Simulation summary

PrSi2 (praseodymium disilicide) (space group I41/amd) by DFT (r2SCAN) => elastic shear modulus 34.0 GPa, elastic modulus (E) 89.9 GPa, Poisson ratio 0.32, mass density 5.15 g cm⁻³, K 82.1 GPa, universal elastic anisotropy (A_U) 0.24 [observed: density = 5.64 g/cm³ (tetragonal, theoretical density)]
C12H16N6O10 (space group P-1) by r²SCAN+rVV10 => energy separation ΔE to the next valence band 0.03 eV